DFT results

tetragonal Mo$_4$Cr$_5$ (No. 139) / DFT (PBEsol) / lowest zone-center optical phonon frequency (negative if imaginary): 150.4 cm⁻¹
PdCoO$_2$ delafossite, Re substitutional on Co, sublattice concentration 1/7 / DFT (r2SCAN) / cell parameter a: 2.863 Å / lattice parameter c: 17.95 Å / average distance from the dopant site to its 6 nearest neighbors: 2.000 Å / relative change in mean atomic volume: 3.816 %
La4CoSb2 (Cmmm) / hybrid DFT (HSE06) / electronic density of states near the Fermi level (within about 0.4 eV): 0.530 states/eV per atom / G$_{VRH}$: 14.49 GPa / Hill Young's modulus E$_H$: 39.51 GPa / highest zone-center phonon frequency of the computed cell: 142.7 cm⁻¹ / Poisson's ratio ν$_H$ in the Hill approximation: 0.363 / longitudinal sound speed in the polycrystalline material: 3.130 km/s
cubic KVCl$_6$ (No. 216), (110) surface plane, film 13.6 angstroms in thickness / HISS / calculated direct band gap: 2.475 eV
monoclinic Zr$_3$TaSe$_8$ (No. 12), 2D sheet, N = 2 layers / HSE06+D3(BJ) / calculated E$_{gap}$: 0.00 eV
monoclinic Pt$_7$PdGe$_3$Si$_5$ (No. 6), neutral Si vacancy (site 3 of 5), 32-atom cell, μ$_i$ = μ$_i$(pure element) / hybrid DFT (HSE06) (remark: doubtful: it includes the strain energy of another functional's geometry) / defect formation enthalpy ΔH$_f$: 1.26 eV
monoclinic La$_2$CuSi$_2$ (No. 12), Sn substitutional on Si (3-fold site), sublattice concentration 1/12 / DFT (PBEsol) / electronic density of states near the Fermi level (within about 0.4 eV): 0.622 states/eV per atom
K4W2OCl10 (I4/mmm), neutral K vacancy (10-fold site), 34-atom cell / r2SCAN-L / electronic density of states near the Fermi level (within about 0.4 eV): 0.635 states/eV per atom